| Compound | Space group | Case | Theory | Remark | Result |
|---|---|---|---|---|---|
| CuTi4Se8 | I-4m2, no. 119 | neutral point defect C_i, 26-atom cell | MGGAC | - | electronic DOS in a window of about ±0.4 eV centered on the Fermi energy 0.205 states/eV per atom |
| InAgKCl6 | C2, no. 5 | (100) surface plane, 13.8 Å film | LDA | doubtful: it includes the strain energy of another functional's geometry | γ_surf 0.24 J/m² |
| Cu2GeS2Te | Imm2, no. 44 | point defect P_S, 1 in 10 | HSE06 | - | energy of substitution 1.59 eV |
| Sr2Ag2In | C2/c | (010) surface, 6.1 Å film | PBEsol | doubtful | electronic DOS in a window of about ±0.2 eV centered on the Fermi energy 0.599 states/eV per atom |